GGA-PBEsol predicts that tetragonal InSSe3Zn3 in P4/mmm (remark: doubtful: the cell and its end members may not have kept one structure) has an energy of mixing ΔE_mix (reference states: In4Se3S and Zn4Se3S, both in space group Pm-3m) of -10.12 meV/atom.
r2SCAN+rVV10 gives tetragonal ordered ZnInSe1.5S0.5 in P4/mmm (remark: doubtful: the cell and its end members may not have kept one structure) an energy of mixing ΔE_mix (reference states: In4Se3S and Zn4Se3S, both in space group Pm-3m) of 10.45 meV/atom.